Simulation summary

r2SCAN meta-GGA run on N1 Sc2 Tl1 in P63/mmc finished: computed band gap E_g = 0.0 eV